Simulation summary

In5AlP5As (space group Cm, #8), neutral Al antisite on the In site (site 5 of 5), 36-atom supercell, referenced to the pure elements by DFT-HSE06 → energy of formation -0.63 eV
InAl4P4As (space group Imm2, #44), neutral Al vacancy (site 2 of 4), 30-atom supercell, referenced to the pure elements by PET-OMat-S (machine-learned potential) → energy of formation 4.05 eV
Ag5ZnIn (space group P4/mmm), neutral In interstitial, 28-atom cell, from the pure elements by DFT (LDA) (remark: doubtful: it includes the strain energy of another functional's geometry) → energy of formation -1.87 eV
MgCu5Ga2 (space group P4/mmm, #123), neutral Cu antisite on the Ga site (8-fold site), 32-atom supercell, referenced to the pure elements by DFT-PBEsol → energy of formation 0.53 eV
Cs2NaWF6 (space group Fm-3m, #225), neutral F vacancy, 30-atom supercell, referenced to the pure elements by r2SCAN+D3(BJ) → energy of formation 5.70 eV
La2Pd4Al3Si (space group P-4m2, #115), neutral Al antisite on the La site, 30-atom supercell, referenced to the pure elements by r2SCAN+SOC → energy of formation 3.17 eV
Pd3Se (space group P1), neutral Se vacancy, 32-atom cell, Se-rich by DFT-PBEsol → energy of formation 1.49 eV
Zn2In3AlO8 (space group R-3m, #166), neutral Al antisite on the Zn site, 28-atom supercell, referenced to the pure elements by DFT-r2SCAN → energy of formation -1.54 eV
Hf3Zr2S5Se5 (space group P3m1, #156), neutral S antisite on the Se site (site 1 of 5), 45-atom supercell, referenced to the pure elements by DFT (LDA) (remark: doubtful: it includes the strain energy of another functional's geometry) → energy of formation -0.53 eV
La3Ir7Cu2 (space group C2/m, #12), neutral Ir vacancy (7-fold site), 36-atom supercell, referenced to the pure elements by DFT-r2SCAN → energy of formation 1.68 eV
Hf5S3Se5Te2 (space group P3m1, #156), neutral native Se interstitial, 45-atom supercell, referenced to the pure elements by PET-MAD-S 1.6 (machine-learned potential) (remark: doubtful: it includes the strain energy of another functional's geometry) → energy of formation 1.91 eV
ordered In0.375Ga0.625Sb (space group P-4m2, #115), neutral In vacancy (site 2 of 2), 32-atom supercell, referenced to the pure elements by DFT-PBEsol (remark: doubtful) → energy of formation 1.44 eV